{"compound": "IrAl2", "space_group": "Immm, No. 71", "method": "DFT (PBEsol)", "formation energy [eV/atom]": -0.74}
{"compound": "Rb2Ag2TiSe4", "space_group": "C222", "method": "rVV10", "formation energy [eV/atom]": -0.91}